formula, space group, functional, result
NaCeO(AsO4), "C2/c, #15", r2SCAN, As 4p orbital occupancy per atom 1.2; occupied As 4p band centre relative to the VBM -4.47 eV; O 2p orbital occupancy per atom 4.8; occupied O 2p band centre relative to the VBM -1.99 eV
La2CrIr3As4, "P-4m2, #115", r2SCAN, Ir 5d orbital occupancy per atom 8.0; occupied Ir 5d band centre relative to EF -3.14 eV; As 4s orbital occupancy per atom 1.5; occupied As 4s band centre relative to EF -12.04 eV; As 4p orbital occupancy per atom 3.5; occupied As 4p band centre relative to EF -4.47 eV